A Li atom occupying a Ga lattice site (Li_Ga) in luzonite Ga0.75Al0.25As in P-43m, #215 (an ordered alloy) was studied in DFT (r2SCAN), where its lithium Bader net charge at a total defect charge of 0 equals 0.86 e, its lithium Bader net charge at a total defect charge of -1 equals 0.85 e and its lithium Bader net charge at a total defect charge of -2 equals 0.85 e.
Interstitial Li in Zn4SeS3 in P-43m (an ordered alloy) was studied in DFT (r2SCAN), where its lithium Bader net charge at a total defect charge of +1 equals 0.87 e.
Within DFT (r2SCAN), a Li atom occupying a Zr lattice site (Li_Zr) in t-zirconium dioxide (remark: this charge state isn't settled) is found to have a lithium Bader net charge at a total defect charge of +3 of 0.90 e and a lithium Bader net charge at a total defect charge of 0 of 0.91 e.